Calculated properties

Nb₃Ru₄In (#166), Cu_Ru (next to 1 In, 7 Nb and 6 Ru), 1 in 16 by HSE06 => electronic DOS in a window of about ±0.4 eV centered on the Fermi energy 0.355 states/eV per atom